First-principles data

With r2SCAN+rVV10 on r2SCAN geometries, we obtain for Ca_i in a-SiN:H ([H] = 20 at.%) (charge +2, Fermi level at the gap centre, ⟨lowest-energy site⟩ averaged over the simulation cells) (remark: not checked against measurements; the glass is a bond-switching model; the guest binds to a flaw of the glass in some cells) a formation energy with μ_Ca = E(bulk Ca) of -1.75 eV and a solution energy with a gas-phase Ca atom as reference of -3.98 eV.

Calculations on the gas-phase dissociation LaCl3(SMe2) → LaCl3 + Me2S with PBE0-D3(BJ)//ωB97X-D3(BJ) (remark: not checked against measurements) yield a 0 K bond dissociation energy of 1.11 eV.

Calculations on the reaction Ru(EtCp)2* + O* → Ru(cyclo[C(CHCH3)CHCHCHCH])(EtCp)* + OH* on Ru(0001) with harmonic transition-state theory on r2SCAN+rVV10//rev-vdW-DF2 (remark: the same calculation in rev-vdW-DF2 missed its lab check on barriers; no saddle, and the path may rise further) yield a lg(k_f/s⁻¹) at 200 °C, site-normalised, unit coverages of -2.4, a lg(k_f/s⁻¹) at 300 °C, site-normalised, unit coverages of 0.3, a lg(k_f/s⁻¹) at 400 °C, site-normalised, unit coverages of 2.2 and a log10 k_b (s⁻¹ per site, unit coverages) at 300 °C of -12.4.

Calculations on the gas-phase reaction TiCl3(OH) → TiCl2(OH) + Cl with a collision-limit estimate on ωB97M(2)//PBE0-D3(BJ) (remark: not checked against measurements) yield a maximum possible log10 k∞ at 200 °C, k∞ in s⁻¹ of -25.1, a maximum possible log10 k∞ at 300 °C, k∞ in s⁻¹ of -17.8 and a maximum possible log10 k∞ at 400 °C, k∞ in s⁻¹ of -12.7.

With r2SCAN+rVV10 on rescaled rev-vdW-DF2 geometries, we obtain for one Ta-for-Si substitution 4.5 Å deep in IrSi(011) with Si termination (b < a < c setting) (remark: the same calculation in rev-vdW-DF2 missed its lab check on pure metals; a whole plane shifted sideways, so it may depend on the slab's size) a substitutional energy of Ta at the Si site (μ_Ta and μ_Si from the pure solids) of 1.00 eV.

With PBEsol, we obtain for 4-atom rhodium cluster on the (111) surface of platinum (non-reacted adsorption configuration) (remark: the same calculation in r2SCAN+rVV10 missed its lab check; its magnetic state differs between methods) an energy of the heaped or upright form less the flat-lying form of 0.89 eV.

With r2SCAN, we obtain for oxygen interstitial (O_i) in a-In-Ga-Zn-O with In:Ga:Zn = 2:1:3 (charge 0, as a peroxide ion, with O bonded to Zn at 1.95 Å, Zn at 1.97 Å, Zn at 2.43 Å, and O bonded to Zn at 1.95 Å, In at 2.22 Å) (remark: a learned potential made the glass) an O–O bond distance of 1.486 Å, a largest harmonic vibrational wavenumber with only the defect atoms free to move of 884 cm^-1 and a ⟨q_Bader⟩ of those O atoms of -0.70 e.

Calculations on the second intermediate in the aqueous cleavage of the Si-N bond of Si(NH2)2F-NHSiH3 (a cluster model of silicon nitride) by H3PO4 (2 further explicit waters, etchant at 1 mol/L, associative path; at this point: adduct) with B3LYP-D4/C-PCM yield a Si-N bond distance (bond to the leaving group) of 1.710 Å, a Si–O bond distance (new bond) of 1.663 Å and an angle between the newly formed bond and the leaving-group bond of 123 degrees.

Calculations on wurtzite-structure AlN with 6.25% cation-site occupancy by hafnium and 2.08% charge-compensating metal-site vacancies ((0001) film, -1% biaxial strain, one Al₄₄Hf₃N₄₈ SQS) with r2SCAN+rVV10 (remark: not checked against measurements) yield a low-frequency dielectric constant for E ⊥ c, clamped cell of 8.13 and a κ_33 (static, fixed strain) of 9.80.

Calculations on CaTiO₃ in the perovskite structure with 1 vacant Ca site and 1 vacant O site for every 8 formula units (stress-free, lowest-energy arrangement identified) with LDA (remark: not checked against measurements) yield an energy relative to 0.875 perovskite CaTiO3 + 0.125 rutile TiO2 of 300.4 meV per formula unit.

Calculations on silver diffusion via vacancies in tungsten carbide (WC) in P6̄m2, #187 (C-site substitutional–vacancy pair, vacancy also on the C site) with r2SCAN yield a Bader charge of Ag in the lowest-energy configuration of -0.39 e, a μ(Ag) in the lowest-energy state of 0.0 μB, a ground-state relaxation volume of 12.8 Å^3, a shortest Ag–W interatomic distance in the most stable configuration of 2.38 Å and a shortest Ag–C interatomic distance in the most stable configuration of 2.50 Å.

Calculations on a Si atom (in C3H7Cl2Si; bonded to C and 2 Cl, and to 2 Cu of the surface) of reacted Si(nPr)Cl3 (split into C3H7Cl2Si (on Cu) and Cl (on Cu)) on adsorbate-free Cu (111) facet (coverage 1.14 × 10¹⁴ cm⁻²) with r2SCAN ΔSCF on r2SCAN+rVV10 geometries (remark: not checked against measurements; other products may be lower) yield a core-level Si 2p3/2 binding-energy shift (relative to Si bonded to C and 3 Cl in gaseous Si(nPr)Cl3, after adding the adsorbate-free surface's work function) of -3.16 eV, an initial-state part of the Si 2p3/2 shift (relative to Si bonded to C and 3 Cl in gaseous Si(nPr)Cl3, after adding the adsorbate-free surface's work function) of -0.45 eV and a final-state (screening) part of the Si 2p3/2 shift (relative to Si bonded to C and 3 Cl in gaseous Si(nPr)Cl3, after adding the adsorbate-free surface's work function) of -2.71 eV.

With RPBE ΔSCF on r2SCAN+rVV10 geometries, we obtain for a C atom (bonded to 3 H and Si; one of 3 alike) of intact adsorbed SiMe3F on bare NiAl (110) substrate (coverage 1.08 × 10¹⁴ cm⁻²) (remark: its lab check passed, but had no case like this; the hole is probably overscreened in this small cell) a binding energy of the C 1s photoemission line (zero at the Fermi level, calibrated using one measured line) of 284.97 eV.

With r2SCAN, we obtain for molybdenum (Mo) in Im3̄m, #229 (tensile loading in the [221] direction, uniaxial stress state) a minimum phonon frequency over q-points commensurate with a small supercell at a tensile strain of 15% (excluding acoustic modes at Γ, imaginary given as negative) of 3.04 THz and a minimum phonon frequency over q-points commensurate with a small supercell at a tensile strain of 20% (excluding acoustic modes at Γ, imaginary given as negative) of 1.31 THz.

Calculations on Se on O's site in monoclinic HfO2 in P21/c (on the O site with 3 Hf neighbours at a mean 2.08 Å, net spin 1 μB at charge +3 and 0 μB at charge +2) with HISS (remark: it has rearranged away from the named sites; one charge is never the lowest (negative U); such values missed their lab check) yield a spectral width of the emission at T = 0 K (e⁻ capture, initial q = +3) of 0.47 eV.

Calculations on H2 adsorbed on a full inhibitor layer of 3-hexyne (bound by hexyne + H* → C6H11*; 3.0 per nm²) on hydroxylated monoclinic ZrO2(-111), with 4.5 bridging OH per nm² (1.33 nm² cell, gas at 10 Pa) with transition-state theory on optB88-vdW//r2SCAN+rVV10 (remark: r2SCAN+rVV10 missed its lab check on layers' densities and losses) yield a log10 of the equilibrium fractional coverage by the intact molecule at 250 °C, ignoring reactions of -9.7.

Calculations on a supported Bi_4 cluster on bare AlN(101̄0) (most stable cluster geometry obtained, surface reaction not included) with rev-vdW-DF2 (remark: the same calculation in r2SCAN+rVV10 missed its lab check) yield an energy gain per atom on clustering of isolated adatoms (positive if clustering is favourable) of 0.89 eV, an energy to remove one atom from the cluster as an isolated adatom of 1.49 eV, an E_bind per atom, free-atom reference (positive = stable) of 3.08 eV and a splitting energy into 2-atom + 2-atom adsorbed clusters of 0.68 eV.

Calculations on one impact of a neutral 48 eV Ar atom on graphite (0001) substrate (incident along the normal, on a line that passes 0.70 Å from C at the top and 0.72 Å from C at the top, slab at 0 K) with PBEsol molecular dynamics (remark: not checked against measurements; one trajectory, not a mean) yield a largest depth attained by Ar along the inward normal from the uppermost host atom (negative above it) of 1.06 Å and a greatest recoil energy of any of the slab's atoms of 8.41 eV.

With HSE06 at r2SCAN's lattice, we obtain for oxygen replacing arsenic (OAs) in CuAu-type In₀.₅Ga₀.₅As (In and Ga in alternate (001) planes (the real alloy is mostly random), charge +1, Cs symmetry, local vibrational mode: the highest of 2, mainly a stretch of Ga-O) an ω_harm (64-site cell, 1 k-point) of 454 cm^-1.

Calculations on Cl on O's site in amorphous In-Zn oxide (In:Zn = 5:1) (at an O site originally bonded to Zn at 2.04 Å, In at 2.27 Å, In at 2.32 Å, In at 2.43 Å, In at 2.53 Å, Fermi level at the conduction band minimum, against ½Cl2 and ½O2) with r2SCAN (remark: a learned potential made the glass; not checked against measurements; one site in one model) yield an E_form, charge state +1 of 0.85 eV.

With binary-encounter-Bethe (BEB) theory on Hartree-Fock orbitals with an ωB97M-V threshold, we obtain for gaseous NEt3 (name: triethylamine) (remark: not checked against measurements) a total electron impact ionisation cross-section at 8 eV of 0.00389 Å², a total electron impact ionisation cross-section at 10 eV of 0.373 Å², a total electron impact ionisation cross-section at 12 eV of 0.723 Å², a total electron impact ionisation cross-section at 15 eV of 1.96 Å², a total electron impact ionisation cross-section at 20 eV of 5.86 Å² and a total electron impact ionisation cross-section at 30 eV of 12.0 Å².

Calculations on Heusler YPd₂Pb (cell and coordinates from the r²SCAN meta-GGA) with HSE06 + Boltzmann transport with a constant mean free path (remark: the same calculation in r2SCAN missed its lab check; the lattice has imaginary phonons at 295 K in one or more functionals) yield a 1/(e·abs(mean R_H)) at 295 K of 2.16 ×10²² cm⁻³ and a Hall mobility per nm of mean free path at 295 K of 2.15 cm²/(V s).

With transition-state theory on HSE06-D3(BJ)//r2SCAN+rVV10, we obtain for HfI4 adsorbed on Cu₂O(100) with 5.6 bridging OH per 100 Å² (model for the native oxide on copper) (1.43 nm² surface unit cell) (remark: not checked against measurements; includes a rearrangement of the surface) an Arrhenius E_des for intact molecular desorption at 250 °C of 2.21 eV, a decadic logarithm of the molecular desorption rate constant in s⁻¹ at 150 °C of -8.4, a decadic logarithm of the molecular desorption rate constant in s⁻¹ at 250 °C of -3.4, a decadic logarithm of the molecular desorption rate constant in s⁻¹ at 350 °C of 0.0 and a decadic logarithm of the molecular desorption rate constant in s⁻¹ at 450 °C of 2.4.

With r2SCAN+rVV10//rev-vdW-DF2, we obtain for the surface reaction SiH₃SiH₂SiH₂_ads → SiH₂SiH₂_ads + SiH₃_ads on tetragonal WSi₂(112), Si termination (remark: not checked against measurements) a reaction energy for separately adsorbed reactants and products of -1.04 eV.